Calculated properties

Q: What does r²SCAN give for wz-GaN:Ca,Ti with 12.5% Ca and 12.5% Ti as percentages of all cation sites (stress-free, one quasi-random Ga36Ca6Ti6N48 cell) (remark: not checked against measurements)?
A: The c-axis longitudinal acoustic velocity with piezoelectric stiffening is 7.31 km s⁻¹.

Task: estimate the ωB97M-V/SMD//B3LYP-D4 result for the fifth transition state in the aqueous cleavage of the Si-N bond of Si(OSiH3)(NH2)2-NHSiH3 (a cluster model of silicon oxynitride) by HF (3 further explicit waters, etchant at 1 mol/L, associative path; at this point: Si-N breaks).
Answer: Wiberg index of the scissile Si–N bond to the leaving group 0.09, IAO net charge q(Si) of the central atom 1.84 e and IAO partial charge of the leaving nitrogen atom -1.00 e

Q: What does rev-vdW-DF2//r²SCAN+rVV10 give for the reaction Mg* + F* + Ga(NMe2)3(g) → Mg(NMe2)* + GaF(NMe2)2(g) at a top Mg atom (originally bonded to 5 F) on MgF<sub>2</sub> surface with (110) orientation (1.58 nm² cell) (remark: not checked against measurements)?
A: The reaction energy of the ligand's uptake is 1.74 eV.

Q: What does r²SCAN-D4//ωB97X-D3(BJ) give for the gas-phase dissociative ionization e⁻ + TaCl4(acac) → TaCl3(acac) + Cl⁺ + 2 e⁻ (acac: acetylacetonato) (remark: not checked against measurements)?
A: The 0 K thermochemical threshold energy is 16.69 eV.